First-principles data

Calculations on a sheet of NbWSe4 [C2/m] (1 layer) with PBE+D3(BJ) yield an average nearest-neighbour interatomic distance of 2.550 Å, a z_max − z_min of the atomic positions of 3.432 Å, a unit-cell edge length a of 3.363 Å and a cell parameter along the b axis of 5.822 Å.
Calculations on ordered Hf0.5Zr0.5Si0.5Ge0.5O4 [I-4m2, tetragonal] with HSE06@PBE yield a theoretical band-gap energy of 6.65 eV.